Calculated properties

According to revTPSS, CsRbMnCl4Br2 [I-4m2, tetragonal] has a net magnetization of 0.33 μB per atom.
According to HSE06, Re3FePdNi3 [P4mm, tetragonal] has a net magnetization of 0.60 μB per atom.
According to SOGGA, Co2PtNi [Pmmm, orthorhombic] has a net magnetization of 1.13 μB per atom.
According to PBEsol, rhombohedral chromium(III) selenide (-1% (0001) biaxial strain) has a net magnetization of 1.20 μB per atom.